Computed values

Compound	Symmetry	Method	Result
tetragonal Al2GaMg	P4/mmm, No. 123	r2SCAN	CIE L* 95; a* (CIELAB colour) 0.00; CIELAB b* 1; CIE 1976 a,b chroma 1
hexagonal CrMnN2	P6_3/mmc, No. 194	r2SCAN	unscreened Drude plasma frequency ħω_p 2.33 eV; lowest-energy plasmon 11.48 eV; solar absorptance α_s (opaque) 52 %; T_vis of a 10 nm film 29 %; mean imaginary part of the interband dielectric function from 800 to 2500 nm 26